First-principles data

Formula & Case & Method & Remark & Result \\
\hline
free-standing 2H-MoSe$_2$ monolayer with Mg at the Mo site & - & HSE & such sites, shapes and spins missed their lab check & Bader net charge on magnesium in charge state -1 1.66 e; distance from Mg to the nearest Se atom, charge state q = -2 2.62 Å; Bader net charge on magnesium in charge state -2 1.66 e \\
clean MgO(100) slab & top Mg atom (originally bonded to 5 O) carrying 2 Cl and 1 THF (the surface has 2 H on its O atoms), 1.41 nm² cell & r2SCAN+rVV10 & a state may be metastable & Bader net atomic charge (NAC) of Mg 1.75 e; total net charge on the ligands (Bader) -1.73 e; outward atomic displacement of Mg 1.17 Å; shortest surface bond of the Mg atom 2.02 Å; number of remaining Mg–surface bonds 2 \\